DFT results

At the HSE06@PBE level, H3GaNF3 in Aem2 (+0.75% biaxial strain in the (010) plane) shows a theoretical band gap of 7.5 eV.
According to r²SCAN+D3(BJ), trigonal Ga₇AlTe₂Se₆ in P3m1, No. 156 (under 4 GPa) has a theoretical band gap of 0.8 eV.
At the HSE06 level, tetragonal Nb₄Ir₄Ga₂BiSb in I-4, No. 82 ([110], [001] shear strain component = +2.25%) shows a theoretical band gap of 1.0 eV.
At the PBEsol level, orthorhombic Mg₂Pb₃Se₄Te in Imm2, No. 44 shows a theoretical band gap of 0.7 eV.
At the HSE06 level, orthorhombic SrZrO₃ in Cmcm, No. 63 ([100], [001] shear strain component = +1.8%) shows a theoretical band gap of 5.1 eV.
At the HSE06+D3(BJ) level, NbSn2S6 in C2/m (-3% uniaxial strain along [001]) shows a theoretical band gap of 0.0 eV.
According to rVV10, monoclinic C₆H₈N₂O₂ in P2₁/c, No. 14 has a theoretical band gap of 2.1 eV.
At the HSE12s+SOC level, orthorhombic WOs₃ in Pmmn, No. 59 shows a theoretical band gap of 0.0 eV.